Relaxed structures from a DFT study of these cases:
- dicobalt hexacarbonyl tert-butylacetylene adsorbed on a full inhibitor layer of (dimethylamino)trimethylsilane (bound by SiMe3(NMe2) + H* → SiC3H9* + C2H7N; 0.7 per nm²) on methylated amorphous SiO2 (a model of SiOCH), with 2.8 Si-CH3 and 1.4 OH per nm²
- the reaction CCTBA → Co2(CO)5(C6H10)* + CO (CCTBA = dicobalt hexacarbonyl tert-butylacetylene) at a full inhibitor layer of (dimethylamino)trimethylsilane (bound by SiMe3(NMe2) + H* → SiC3H9* + C2H7N; 0.7 per nm²) on methylated amorphous SiO2 (a model of SiOCH), with 2.8 Si-CH3 and 1.4 OH per nm²

They can include metastable forms and reference structures, such as a clean host or a free molecule. Learned potentials proposed many of the starting structures, and made any amorphous part.

A slab (C19Co2H38O62Si30), relaxed in r2SCAN+rVV10 with the first 34 atoms held:
151
Lattice="12.0481 0 0 -0.1842 12.0409 0 0 0 30" pbc="T T F"
H 6.495 8.504 6
H 1.397 2.37 6.221
H 5.891 4.253 6.189
H 11.44 11.547 6.236
O 0.269 11.591 6.618
O 0.771 2.226 6.933
O 8.161 3.645 7.092
H 10.633 4.226 7.212
Si 6.606 3.958 7.436
Si 6.571 8.685 7.449
Si 0.771 0.764 7.654
O 7.192 10.182 7.744
H 2.94 4.14 7.884
Si 9.444 3.98 8.027
O 5.941 2.668 8.148
O 7.549 7.546 8.092
O 5.076 8.57 8.086
O 2.237 0.405 8.21
O 6.488 5.182 8.481
O 9.145 0.083 8.704
O 11.695 0.874 8.784
O 9.067 5.368 8.81
O 3.884 10.753 8.875
O 9.703 2.679 8.951
Si 7.654 6.183 8.968
Si 7.948 10.878 9.001
Si 3.326 0.06 9.346
Si 10.2 1.178 9.301
Si 4.285 9.267 9.312
O 8.806 9.659 9.647
O 2.968 8.441 9.835
O 6.863 11.426 10.101
O 5.329 9.28 10.562
O 2.308 11.819 10.685
Si 3.014 4.298 9.33
O 3.017 5.893 9.47
O 4.474 1.162 9.662
Si 5.366 2.514 9.67
O 4.38 3.742 9.99
O 1.794 3.601 10.143
O 7.313 6.455 10.525
Si 2.852 7.024 10.58
O 6.533 2.628 10.813
O 10.327 1.088 10.902
Si 9.203 9.474 11.211
O 1.409 6.792 11.289
O 11.72 3.271 11.545
O 10.685 10.014 11.471
O 4.132 7.036 11.59
Si 1.293 3.32 11.66
O 9.014 7.963 11.726
Si 7.098 11.464 11.714
Si 10.465 2.333 11.928
O 9.037 3.156 11.872
Si 4.958 8.411 11.918
Si 7.575 2.41 12.039
Si 7.662 7.097 11.964
Si 1.998 0.299 12.128
O 7.934 0.846 12.057
O 8.185 10.353 12.096
O 1.949 1.929 12.205
O 0.319 11.81 12.337
O 6.403 7.988 12.511
O 1.702 4.571 12.636
O 5.873 11.257 12.748
Si 1.18 6.117 12.751
O 3.938 9.291 12.812
Si 11.427 10.59 12.783
O 7.967 5.993 13.083
O 0.248 9.328 13.297
O 2.737 11.654 13.27
O 10.76 1.805 13.41
O 11.727 6.113 13.37
O 7.076 2.748 13.545
H 9.222 3.897 13.699
O 1.949 7.175 13.735
Si 3.347 10.3 13.931
O 10.394 11.224 13.875
Si 1.143 8.472 14.34
Si 5.968 11.232 14.412
Si 10.324 0.685 14.495
O 9.213 4.277 14.587
Si 8.541 5.768 14.592
H 7.028 9.084 14.738
H 8.267 10.336 14.74
O 8.771 0.981 14.821
O 6.224 0.711 14.938
Si 7.383 1.844 14.908
Si 11.331 6.465 14.944
O 9.751 6.814 14.946
O 4.64 7.488 14.942
O 2.255 9.52 14.862
O 4.528 10.695 14.935
C 7.258 10.099 15.067
O 0.108 7.826 15.409
O 3.651 4.497 15.471
H 6.332 5.501 15.647
O 11.209 0.864 15.799
H 11.425 4.148 15.759
H 2.241 0.883 15.911
C 7.263 6.014 15.882
H 7.061 7.083 15.969
C 4.426 7.682 16.047
H 0.879 5.031 16.101
C 11.837 5.105 16.078
H 7.225 10.121 16.161
H 1.658 2.467 16.428
C 7.263 2.747 16.499
H 6.362 3.359 16.548
C 3.613 4.916 16.533
C 1.764 1.423 16.734
H 8.131 3.369 16.7
H 0.606 10.377 16.776
H 7.622 5.671 16.854
Si 0.103 0.691 17.139
H 11.5 5.305 17.099
H 7.188 1.99 17.284
H 1.404 7.259 17.502
C 0.052 10.92 17.545
H 2.444 1.384 17.587
H 11.113 10.46 17.64
Co 4.109 7.895 17.782
C 3.673 9.594 17.798
O 3.403 10.703 17.822
C 2.347 7.098 18.004
Co 3.527 5.56 18.198
H 11.18 2.663 18.268
C 11.286 1.604 18.51
C 5.716 7.98 18.544
H 0.584 10.779 18.489
H 10.285 1.193 18.667
C 2.429 4.383 18.879
C 5.052 5.089 18.982
O 6.756 8.044 19.016
C 2.962 7.174 19.193
O 1.715 3.602 19.315
H 11.832 1.533 19.453
O 6.04 4.796 19.479
H 1.11 8.899 20.095
H 2.693 9.668 20.295
H 0.84 6.373 20.619
C 2.703 7.512 20.631
C 2.03 8.893 20.682
H 4.668 8.316 21.086
C 1.743 6.471 21.225
H 2.222 5.494 21.297
H 4.515 6.578 21.381
C 3.995 7.536 21.444
H 1.784 9.143 21.716
H 1.449 6.779 22.231
H 3.773 7.735 22.495

A slab (C19Co2H38O62Si30), relaxed in r2SCAN+rVV10 with the first 34 atoms held:
151
Lattice="12.0481 0 0 -0.1842 12.0409 0 0 0 30" pbc="T T F"
H 6.495 8.504 6
H 1.397 2.37 6.221
H 5.891 4.253 6.189
H 11.44 11.547 6.236
O 0.269 11.591 6.618
O 0.771 2.226 6.933
O 8.161 3.645 7.092
H 10.633 4.226 7.212
Si 6.606 3.958 7.436
Si 6.571 8.685 7.449
Si 0.771 0.764 7.654
O 7.192 10.182 7.744
H 2.94 4.14 7.884
Si 9.444 3.98 8.027
O 5.941 2.668 8.148
O 7.549 7.546 8.092
O 5.076 8.57 8.086
O 2.237 0.405 8.21
O 6.488 5.182 8.481
O 9.145 0.083 8.704
O 11.695 0.874 8.784
O 9.067 5.368 8.81
O 3.884 10.753 8.875
O 9.703 2.679 8.951
Si 7.654 6.183 8.968
Si 7.948 10.878 9.001
Si 3.326 0.06 9.346
Si 10.2 1.178 9.301
Si 4.285 9.267 9.312
O 8.806 9.659 9.647
O 2.968 8.441 9.835
O 6.863 11.426 10.101
O 5.329 9.28 10.562
O 2.308 11.819 10.685
Si 3.014 4.297 9.328
O 3.013 5.892 9.457
O 4.471 1.164 9.662
Si 5.363 2.516 9.666
O 4.382 3.747 9.988
O 1.803 3.592 10.147
O 7.313 6.462 10.518
Si 2.849 7.02 10.572
O 6.535 2.633 10.798
O 10.323 1.091 10.904
Si 9.202 9.49 11.216
O 1.403 6.781 11.271
O 11.729 3.263 11.536
O 10.674 10.042 11.51
O 4.138 7.025 11.573
Si 1.301 3.311 11.664
O 9.023 7.975 11.719
Si 7.087 11.475 11.713
Si 10.46 2.346 11.919
O 9.032 3.166 11.856
Si 4.974 8.39 11.913
Si 7.571 2.424 12.028
Si 7.684 7.091 11.954
Si 2.009 0.288 12.136
O 7.922 0.857 12.059
O 8.17 10.358 12.095
O 1.966 1.923 12.216
O 0.322 11.825 12.359
O 6.413 7.958 12.517
O 1.697 4.572 12.636
Si 1.163 6.118 12.74
O 5.853 11.272 12.738
Si 11.415 10.623 12.823
O 3.983 9.234 12.868
O 8.028 5.968 13.037
O 2.747 11.602 13.258
O 10.739 1.847 13.414
O 11.71 6.111 13.36
O 0.222 9.365 13.368
O 7.046 2.781 13.52
H 9.216 3.875 13.749
O 1.936 7.189 13.704
O 10.392 11.285 13.912
Si 3.363 10.264 13.953
Si 1.133 8.462 14.362
Si 5.957 11.269 14.403
Si 10.284 0.751 14.513
O 9.158 4.26 14.633
Si 8.515 5.764 14.581
H 8.277 10.412 14.613
O 8.722 1.029 14.805
H 7.062 9.155 14.819
O 6.173 0.756 14.911
Si 7.334 1.89 14.895
O 2.27 9.488 14.886
Si 11.326 6.428 14.951
O 9.74 6.777 14.977
C 7.303 10.196 15.043
O 4.537 10.696 14.953
H 6.234 5.479 15.424
O 0.111 7.783 15.418
H 2.083 0.155 15.729
H 11.483 4.082 15.668
C 7.107 6.063 15.718
H 6.831 7.118 15.67
O 11.122 1.001 15.844
C 11.853 5.039 16.036
H 0.897 5.004 16.079
H 7.365 10.308 16.127
H 11.399 10.16 16.188
H 1.897 1.779 16.382
C 7.188 2.785 16.488
H 6.283 3.391 16.529
O 3.309 6.509 16.521
C 1.774 0.717 16.613
H 8.05 3.41 16.707
H 7.352 5.833 16.756
H 5.394 8.717 16.957
Si 0 0.381 17.067
H 11.484 5.185 17.053
C 11.446 10.612 17.181
H 7.103 2.021 17.265
H 2.466 0.477 17.423
H 2.4 10.161 17.362
C 3.003 7.048 17.484
H 10.466 10.471 17.644
H 5.18 11.187 17.58
H 0.12 10.043 17.764
C 5.841 8.54 17.938
H 6.922 8.669 17.856
H 5.645 7.506 18.23
C 2.697 9.686 18.284
H 11.782 2.371 18.502
H 6.699 11.077 18.495
C 11.593 1.301 18.617
C 5.614 10.956 18.555
O 11.692 7.29 18.796
H 10.536 1.169 18.859
C 0.762 7.517 18.854
Co 2.508 7.873 18.944
C 3.787 9.372 18.999
C 5.28 9.517 18.98
H 5.24 11.677 19.283
H 0.127 0.953 19.474
C 3.187 6.805 20.201
Co 2.34 9.986 20.175
O 3.074 0.78 20.323
C 5.902 9.22 20.342
H 6.991 9.276 20.275
C 2.687 11.697 20.265
C 0.568 10.063 20.377
O 11.487 10.117 20.543
H 5.635 8.221 20.691
O 3.647 6.124 20.995
H 5.572 9.944 21.089
C 2.919 9.408 21.761
O 3.291 9.027 22.771

A slab (C19Co2H38O62Si30), relaxed in r2SCAN+rVV10 with the first 34 atoms held:
151
Lattice="12.0481 0 0 -0.1842 12.0409 0 0 0 30" pbc="T T F"
H 6.495 8.504 6
H 1.397 2.37 6.221
H 5.891 4.253 6.189
H 11.44 11.547 6.236
O 0.269 11.591 6.618
O 0.771 2.226 6.933
O 8.161 3.645 7.092
H 10.633 4.226 7.212
Si 6.606 3.958 7.436
Si 6.571 8.685 7.449
Si 0.771 0.764 7.654
O 7.192 10.182 7.744
H 2.94 4.14 7.884
Si 9.444 3.98 8.027
O 5.941 2.668 8.148
O 7.549 7.546 8.092
O 5.076 8.57 8.086
O 2.237 0.405 8.21
O 6.488 5.182 8.481
O 9.145 0.083 8.704
O 11.695 0.874 8.784
O 9.067 5.368 8.81
O 3.884 10.753 8.875
O 9.703 2.679 8.951
Si 7.654 6.183 8.968
Si 7.948 10.878 9.001
Si 3.326 0.06 9.346
Si 10.2 1.178 9.301
Si 4.285 9.267 9.312
O 8.806 9.659 9.647
O 2.968 8.441 9.835
O 6.863 11.426 10.101
O 5.329 9.28 10.562
O 2.308 11.819 10.685
Si 3.013 4.298 9.33
O 3.014 5.892 9.472
O 4.474 1.163 9.662
Si 5.366 2.515 9.67
O 4.379 3.743 9.99
O 1.794 3.598 10.142
O 7.312 6.456 10.525
Si 2.851 7.025 10.582
O 6.533 2.63 10.812
O 10.327 1.088 10.902
Si 9.204 9.474 11.211
O 1.409 6.794 11.292
O 11.721 3.271 11.547
O 10.687 10.013 11.469
O 4.132 7.037 11.59
Si 1.294 3.319 11.66
O 9.014 7.963 11.725
Si 7.099 11.463 11.714
Si 10.466 2.333 11.928
O 9.038 3.156 11.872
Si 4.958 8.411 11.918
Si 7.575 2.411 12.038
Si 7.661 7.098 11.963
Si 1.999 0.299 12.128
O 7.932 0.847 12.055
O 8.188 10.354 12.096
O 1.95 1.929 12.207
O 0.321 11.809 12.337
O 6.403 7.99 12.511
O 1.705 4.571 12.634
Si 1.183 6.116 12.754
O 3.936 9.292 12.81
Si 11.429 10.588 12.782
O 5.877 11.253 12.751
O 7.965 5.994 13.082
O 0.25 9.326 13.295
O 2.739 11.656 13.272
O 10.762 1.803 13.409
O 11.731 6.107 13.376
O 7.074 2.748 13.544
H 9.226 3.9 13.691
O 1.952 7.174 13.738
Si 3.347 10.301 13.931
O 10.397 11.221 13.875
Si 1.144 8.472 14.34
Si 5.97 11.231 14.415
Si 10.323 0.682 14.493
O 9.217 4.278 14.581
Si 8.542 5.767 14.589
O 8.769 0.975 14.812
H 7.03 9.085 14.759
H 8.269 10.337 14.752
O 6.222 0.712 14.937
Si 7.383 1.842 14.905
Si 11.33 6.465 14.948
O 9.75 6.816 14.943
O 4.65 7.477 14.916
O 2.254 9.522 14.862
O 4.529 10.692 14.936
C 7.259 10.103 15.081
O 3.573 4.504 15.377
O 0.109 7.827 15.409
H 6.335 5.493 15.644
O 11.2 0.867 15.802
H 11.411 4.152 15.776
H 2.223 0.798 15.894
C 7.265 6.007 15.881
H 7.061 7.074 15.971
C 4.443 7.671 16.022
H 0.865 5.032 16.129
C 11.824 5.109 16.093
H 7.227 10.134 16.174
C 3.565 4.914 16.444
H 1.701 2.386 16.462
C 7.276 2.743 16.497
H 6.377 3.358 16.554
C 1.773 1.331 16.737
H 8.147 3.363 16.692
H 0.542 10.319 16.773
H 7.624 5.661 16.852
Si 0.09 0.648 17.138
H 11.478 5.317 17.11
H 7.204 1.986 17.282
H 1.41 7.27 17.487
C -0.027 10.868 17.526
H 2.457 1.243 17.583
H 11.018 10.437 17.572
Co 4.121 7.878 17.757
C 3.648 9.567 17.788
O 3.337 10.664 17.828
C 2.357 7.09 17.975
Co 3.531 5.54 18.121
H 11.212 2.639 18.267
C 11.308 1.581 18.518
C 5.72 7.994 18.53
H 0.458 10.698 18.49
H 10.305 1.186 18.696
C 2.481 4.345 18.845
C 5.086 5.078 18.848
O 6.752 8.092 19.014
C 2.982 7.125 19.16
O 1.806 3.552 19.32
O 6.091 4.793 19.315
H 11.87 1.511 19.452
H 1.827 9.332 20.16
H 0.598 7.092 20.427
C 2.746 7.407 20.615
H 3.549 9.432 20.565
C 2.612 8.926 20.801
H 1.488 5.653 20.95
C 1.43 6.738 21.039
H 4.847 7.321 21.163
H 3.974 5.801 21.407
C 3.895 6.888 21.476
H 2.355 9.145 21.84
H 1.216 6.978 22.083
H 3.729 7.151 22.523

A slab (C7H28O56Si30), relaxed in r2SCAN+rVV10 with the first 34 atoms held:
121
Lattice="12.0481 0 0 -0.1842 12.0409 0 0 0 27.5" pbc="T T F"
H 6.495 8.504 6
H 1.397 2.37 6.221
H 5.891 4.253 6.189
H 11.44 11.547 6.235
O 0.269 11.591 6.618
O 0.771 2.226 6.933
O 8.161 3.645 7.092
H 10.633 4.226 7.212
Si 6.606 3.958 7.436
Si 6.571 8.685 7.449
Si 0.771 0.764 7.654
O 7.192 10.182 7.743
H 2.94 4.14 7.884
Si 9.444 3.98 8.027
O 5.941 2.668 8.148
O 7.549 7.546 8.092
O 5.076 8.57 8.086
O 2.237 0.405 8.21
O 6.488 5.182 8.481
O 9.145 0.083 8.704
O 11.695 0.874 8.784
O 9.067 5.368 8.81
O 3.884 10.753 8.875
O 9.703 2.679 8.951
Si 7.654 6.183 8.968
Si 7.948 10.878 9
Si 3.326 0.06 9.347
Si 10.2 1.178 9.301
Si 4.285 9.267 9.312
O 8.806 9.659 9.647
O 2.968 8.441 9.835
O 6.863 11.426 10.101
O 5.329 9.28 10.562
O 2.308 11.819 10.685
Si 3.016 4.299 9.331
O 3.014 5.894 9.466
O 4.473 1.164 9.663
Si 5.368 2.515 9.67
O 4.384 3.745 9.99
O 1.803 3.603 10.155
O 7.304 6.466 10.515
Si 2.85 7.023 10.579
O 6.538 2.631 10.808
O 10.325 1.086 10.904
Si 9.201 9.484 11.214
O 1.409 6.788 11.289
O 11.729 3.256 11.544
O 10.677 10.036 11.481
O 4.136 7.031 11.582
Si 1.299 3.315 11.67
O 9.02 7.97 11.72
Si 7.09 11.468 11.715
Si 10.47 2.326 11.935
O 9.044 3.152 11.88
Si 7.675 7.093 11.949
Si 4.97 8.399 11.916
Si 7.579 2.413 12.038
Si 2.006 0.296 12.13
O 7.931 0.848 12.058
O 8.172 10.351 12.098
O 1.973 1.93 12.216
O 0.315 11.839 12.336
O 6.41 7.965 12.517
O 1.68 4.573 12.652
O 5.861 11.271 12.746
Si 1.154 6.121 12.753
Si 11.433 10.612 12.786
O 3.979 9.246 12.867
O 8.001 5.959 13.027
O 0.28 9.36 13.276
O 2.738 11.614 13.256
O 10.773 1.813 13.423
O 11.693 6.132 13.355
O 7.068 2.76 13.539
H 9.214 3.888 13.74
O 1.927 7.169 13.743
O 10.41 11.24 13.892
Si 3.357 10.278 13.953
Si 1.132 8.481 14.339
Si 5.961 11.251 14.412
Si 10.322 0.699 14.513
O 9.179 4.285 14.621
Si 8.498 5.772 14.568
H 7.077 9.123 14.668
O 8.765 1.001 14.81
H 8.275 10.405 14.759
O 6.216 0.731 14.936
Si 7.377 1.861 14.905
Si 11.29 6.497 14.93
O 9.699 6.819 14.95
O 2.265 9.498 14.876
C 7.265 10.127 15.05
O 4.526 10.717 14.95
H 2.219 1.045 15.249
H 6.243 5.414 15.441
O 0.053 7.867 15.376
H 1.549 2.652 15.537
C 7.091 6.042 15.716
H 6.771 7.084 15.651
H 11.403 4.193 15.773
O 11.151 0.871 15.858
C 1.826 1.711 16.02
H 0.861 5.085 16.082
C 11.819 5.155 16.07
H 7.205 10.097 16.14
C 7.255 2.762 16.498
H 6.322 3.321 16.571
H 2.645 1.919 16.713
H 8.092 3.43 16.676
H 0.887 10.629 16.657
H 7.355 5.84 16.754
Si 0.376 0.952 16.907
H 11.494 5.376 17.09
H 7.242 2 17.281
C 0.581 11.271 17.485
H 11.646 3.021 18.03
H 11.764 10.81 17.967
H 1.402 11.279 18.206
C 11.877 2.002 18.342
H 10.983 1.581 18.808
H 0.608 2.054 19.105

A slab (C7H28O56Si30), relaxed in r2SCAN+rVV10 with the first 34 atoms held:
121
Lattice="12.0481 0 0 -0.1842 12.0409 0 0 0 27.5" pbc="T T F"
H 6.495 8.504 6
H 1.397 2.37 6.221
H 5.891 4.253 6.189
H 11.44 11.547 6.235
O 0.269 11.591 6.618
O 0.771 2.226 6.933
O 8.161 3.645 7.092
H 10.633 4.226 7.212
Si 6.606 3.958 7.436
Si 6.571 8.685 7.449
Si 0.771 0.764 7.654
O 7.192 10.182 7.743
H 2.94 4.14 7.884
Si 9.444 3.98 8.027
O 5.941 2.668 8.148
O 7.549 7.546 8.092
O 5.076 8.57 8.086
O 2.237 0.405 8.21
O 6.488 5.182 8.481
O 9.145 0.083 8.704
O 11.695 0.874 8.784
O 9.067 5.368 8.81
O 3.884 10.753 8.875
O 9.703 2.679 8.951
Si 7.654 6.183 8.968
Si 7.948 10.878 9
Si 3.326 0.06 9.347
Si 10.2 1.178 9.301
Si 4.285 9.267 9.312
O 8.806 9.659 9.647
O 2.968 8.441 9.835
O 6.863 11.426 10.101
O 5.329 9.28 10.562
O 2.308 11.819 10.685
Si 3.017 4.298 9.33
O 3.013 5.893 9.466
O 4.472 1.164 9.662
Si 5.366 2.514 9.668
O 4.385 3.746 9.99
O 1.805 3.597 10.148
O 7.306 6.461 10.517
Si 2.848 7.023 10.578
O 6.536 2.623 10.806
O 10.325 1.09 10.904
Si 9.201 9.482 11.214
O 1.404 6.79 11.283
O 11.726 3.267 11.533
O 10.676 10.032 11.488
O 4.133 7.031 11.582
Si 1.298 3.315 11.663
O 9.019 7.968 11.719
Si 7.092 11.468 11.715
Si 10.466 2.341 11.922
O 9.037 3.159 11.866
Si 4.968 8.399 11.916
Si 7.578 2.412 12.034
Si 7.676 7.09 11.951
Si 2.003 0.293 12.133
O 7.935 0.846 12.064
O 8.171 10.348 12.098
O 1.962 1.927 12.213
O 0.314 11.829 12.34
O 6.408 7.961 12.517
O 1.687 4.575 12.64
Si 1.156 6.121 12.747
O 5.86 11.27 12.742
Si 11.423 10.613 12.797
O 3.978 9.248 12.866
O 8.008 5.965 13.037
O 0.247 9.359 13.319
O 2.736 11.615 13.26
O 10.761 1.836 13.413
O 11.697 6.119 13.354
O 7.066 2.76 13.533
O 1.925 7.175 13.732
H 9.205 3.882 13.763
O 10.388 11.259 13.885
Si 3.353 10.277 13.954
Si 1.129 8.474 14.354
Si 5.961 11.248 14.407
Si 10.323 0.724 14.502
O 9.145 4.274 14.645
Si 8.497 5.776 14.58
H 7.099 9.128 14.649
O 8.774 1.031 14.843
H 8.279 10.424 14.768
O 6.224 0.727 14.931
Si 7.37 1.872 14.906
Si 11.306 6.461 14.937
O 2.265 9.493 14.878
O 4.529 10.712 14.949
O 9.717 6.798 14.965
C 7.27 10.13 15.045
H 6.215 5.512 15.424
O 0.072 7.827 15.395
H 11.429 4.136 15.736
C 7.095 6.082 15.725
H 6.833 7.142 15.694
O 11.232 0.91 15.802
H 0.879 5.031 16.059
C 11.836 5.096 16.051
H 7.195 10.086 16.135
C 7.193 2.789 16.485
H 6.302 3.417 16.478
H 8.058 3.402 16.722
H 7.339 5.832 16.758
H 11.473 10.053 16.775
H 1.011 10.819 16.878
H 11.513 5.293 17.076
H 7.059 2.042 17.271
C 0.021 10.776 17.338
Si 11.442 0.404 17.365
H 1.407 1.8 17.65
H 8.92 11.673 17.625
C 9.765 0.308 18.174
H 9.286 1.289 18.206
C 0.467 1.676 18.192
H -0.029 2.649 18.226
H 0.144 10.379 18.349
H 0.708 1.385 19.217
H 9.656 11.979 19.199

A slab (C19Co2H38O62Si30), relaxed in r2SCAN+rVV10 with the first 34 atoms held:
151
Lattice="12.0481 0 0 -0.1842 12.0409 0 0 0 30" pbc="T T F"
H 6.495 8.504 6
H 1.397 2.37 6.221
H 5.891 4.253 6.189
H 11.44 11.547 6.235
O 0.269 11.591 6.618
O 0.771 2.226 6.933
O 8.161 3.645 7.092
H 10.633 4.226 7.212
Si 6.606 3.958 7.436
Si 6.571 8.685 7.449
Si 0.771 0.764 7.654
O 7.192 10.182 7.744
H 2.94 4.14 7.884
Si 9.444 3.98 8.027
O 5.941 2.668 8.148
O 7.549 7.546 8.092
O 5.076 8.57 8.086
O 2.237 0.405 8.21
O 6.488 5.182 8.481
O 9.145 0.083 8.704
O 11.695 0.874 8.784
O 9.067 5.368 8.81
O 3.884 10.753 8.875
O 9.703 2.679 8.951
Si 7.654 6.183 8.968
Si 7.948 10.878 9.001
Si 3.326 0.06 9.346
Si 10.2 1.178 9.301
Si 4.285 9.267 9.312
O 8.806 9.659 9.647
O 2.968 8.441 9.835
O 6.863 11.426 10.101
O 5.329 9.28 10.562
O 2.308 11.819 10.685
Si 3.019 4.299 9.331
O 3.031 5.894 9.471
O 4.475 1.161 9.663
Si 5.368 2.512 9.666
O 4.384 3.74 9.993
O 1.802 3.603 10.149
O 7.314 6.463 10.514
Si 2.852 7.024 10.581
O 6.553 2.627 10.785
O 10.34 1.09 10.905
Si 9.204 9.494 11.214
O 1.409 6.781 11.284
O 10.671 10.068 11.488
O 11.742 3.258 11.558
O 4.129 7.045 11.595
Si 1.313 3.317 11.669
O 9.04 7.977 11.711
Si 7.083 11.472 11.715
Si 10.48 2.329 11.939
O 9.052 3.15 11.873
Si 7.706 7.084 11.944
Si 4.991 8.395 11.922
O 7.941 0.846 12.046
Si 7.586 2.412 12.017
Si 2.027 0.296 12.14
O 8.153 10.344 12.092
O 1.989 1.929 12.207
O 0.348 11.822 12.381
O 6.43 7.945 12.506
O 1.718 4.574 12.642
Si 1.178 6.119 12.756
Si 11.423 10.619 12.809
O 5.852 11.301 12.759
O 4.051 9.257 12.917
O 8.064 5.952 13.008
O 0.23 9.344 13.312
O 2.799 11.633 13.253
O 10.769 1.82 13.432
O 11.73 6.104 13.38
O 7.036 2.759 13.499
H 9.247 3.886 13.724
O 1.949 7.195 13.719
O 10.385 11.262 13.891
Si 3.373 10.289 13.964
Si 1.13 8.476 14.345
H 7.108 9.141 14.376
Si 5.989 11.257 14.422
Si 10.293 0.719 14.519
O 9.182 4.259 14.613
Si 8.533 5.763 14.562
H 8.3 10.397 14.642
O 8.73 1.026 14.801
O 3.924 3.177 14.788
Si 7.347 1.9 14.883
O 2.256 9.521 14.852
C 7.3 10.069 14.916
O 6.214 0.734 14.953
Si 11.334 6.453 14.963
O 9.747 6.786 14.962
O 4.533 10.732 15.017
C 2.936 2.717 15.074
H 6.209 5.588 15.314
O 0.099 7.827 15.404
H 6.914 7.172 15.618
C 7.11 6.099 15.655
H 11.486 4.131 15.766
O 11.114 0.885 15.877
H 7.261 9.853 15.981
H 0.907 5.059 16.128
C 11.864 5.101 16.089
C 7.182 2.885 16.415
H 6.326 3.556 16.35
H 8.072 3.463 16.642
H 7.289 5.845 16.699
O 4.551 7.274 16.877
C 4.647 8.421 16.879
H 11.321 10.042 16.898
H 9.584 10.324 17.013
H 11.509 5.293 17.105
H 6.997 2.194 17.236
Co 4.531 10.145 17.214
H 6.964 11.585 17.231
H 4.832 1.926 17.326
H 3.32 1.036 17.419
Si 11.006 0.375 17.46
C 10.552 10.576 17.458
C 2.818 10.099 17.645
C 6.105 11.173 17.736
H 1.389 0.469 17.759
H 8.617 0.901 17.913
C 4.049 1.594 18.005
O 1.738 9.969 18.011
H 0.636 2.001 18.204
C 0.533 0.914 18.26
C 9.58 1.208 18.321
H 9.644 2.296 18.261
O 7.866 7.872 18.343
H 3.554 2.471 18.429
H 10.556 10.179 18.477
C 5.048 11.557 18.457
C 7.084 8.644 18.661
C 4.635 0.72 19.124
H 6.575 1.733 19.216
Co 5.922 9.9 19.184
H 0.569 0.621 19.311
H 9.585 0.932 19.379
H 2.589 11.768 19.669
C 5.727 1.507 19.863
C 3.552 0.331 20.129
C 4.604 9.152 20.115
H 5.313 2.45 20.228
H 3.087 1.228 20.544
C 6.915 10.563 20.461
H 6.096 0.951 20.725
O 3.726 8.671 20.667
H 3.801 11.801 20.953
O 7.596 10.963 21.289
